Ga3B3N4As2 (space group P3m1) by rev-vdW-DF2 => average volume per atom 12.5 Å³ per atom